Simulation summary

Compound & Symmetry & Functional & Energy of formation [eV/atom] & experiment \\
\hline
tetragonal Sr$_2$CrReO$_6$ & #87 & r2SCAN+rVV10 & -2.67 & - \\
Bi4O5Te & P1 & r2SCAN+rVV10 & -1.14 & - \\
hexagonal NH$_4$NiCl$_3$ & #173 & r2SCAN & -0.80 & - \\
bradleyite (Na$_3$Mg(CO$_3$)(PO$_4$)) & - & PBE0 & -2.25 & - \\
rhombohedral Na$_3$AlF$_6$ & #146 & r2SCAN & -3.39 & Na3AlF6 (cryolite, P21/c): formation enthalpy -3309.5 kJ/mol (298 K) \\
Tl2AgAlF6 & Fm-3m & r2SCAN & -2.60 & - \\
LaGdAu2Ge2 & P3m1 & r2SCAN & -0.93 & - \\
orthorhombic Gd$_2$AgO$_4$ & #64 & r2SCAN & -2.72 & - \\
CsSrMn3As3 & P4/nmm & r2SCAN+rVV10 & -0.82 & - \\
monoclinic AgICl$_4$ & #15 & PBE & -0.34 & - \\
tetragonal Y$_2$NiAl$_4$Si$_2$ & #139 & r2SCAN & -0.65 & - \\
EuGa2 & Cmmm & r2SCAN & -0.62 & - \\
hexagonal NaBaBi & #189 & PBE & -0.79 & - \\
tetragonal Co$_3$Ni$_2$Be$_4$P & #129 & r2SCAN & -0.41 & - \\
half-Heusler LiCdAs & #216 & r2SCAN & -0.59 & - \\
cubic SrIrSi & #198 & r2SCAN & -0.79 & - \\
Li3Rh3In2 & Pn-3m & r2SCAN & -0.42 & - \\
monoclinic AgHgMnI$_5$ & #4 & r2SCAN+rVV10 & -0.42 & - \\
rhombohedral NaRa$_2$IO$_6$ & #166 & r2SCAN & -1.93 & - \\
cubic Li$_2$HgSn & #216 & r2SCAN+rVV10 & -0.36 & - \\
RaBaF4 & R-3m & vdW-DF3-opt2 & -3.99 & - \\
monoclinic Cu$_2$MgZrO$_4$ & #12 & r2SCANh & -2.31 & - \\
monoclinic BP$_4$S$_3$I$_3$ & #11 & r2SCAN+D4 & -0.16 & - \\
Tl2HfSnSe4 & C2/c & r2SCAN+rVV10 & -0.89 & - \\